Calculated properties

Crystal  Symmetry  Case  Method  Remark  Defect formation energy [eV]
WMoSSe3  P3m1  neutral antisite W on the Mo sublattice (WMo), 24-atom host supercell, chemical potentials taken from the elemental phases  DFT (LDA)  doubtful: it includes the strain energy of another functional's geometry  0.27
MoReS4  -  neutral Re-site vacancy (VRe) in a sheet, 36-atom host supercell, chemical potentials taken from the elemental phases  DFT (LDA)  -  1.45
ordered InSe0.5S0.5  Pmn2_1  neutral antisite S on the Se sublattice (SSe), 32-atom host supercell, chemical potentials taken from the elemental phases  DFT-PBEsol  -  -0.12
ordered Ge0.8Si0.2  I-4m2  neutral Ge-site vacancy (VGe) (site 2 of 5), Si-rich case, periodic cell with 50 atoms  DFT (LDA)  doubtful: it includes the strain energy of another functional's geometry  3.53
chalcopyrite MgSiN2  I-42d  neutral Mg-site vacancy (VMg), 32-atom host supercell, chemical potentials taken from the elemental phases  PBE+D3  doubtful: it includes the strain energy of another functional's geometry  5.94
LiFeP  P4/nmm  neutral P-site vacancy (VP), 24-atom host supercell, chemical potentials taken from the elemental phases  DFT-r2SCAN  doubtful: it includes the strain energy of another functional's geometry  2.46
In2GaAlSb4  R3m  neutral Ga-site vacancy (VGa), 32-atom host supercell, chemical potentials taken from the elemental phases  DFT-PBEsol  -  1.86
Sc3TiN4  Pm-3m  neutral N vacancy (next to 6 Sc), 32-atom cell, from the pure elements  PET-OMat-S (machine-learned potential)  -  3.69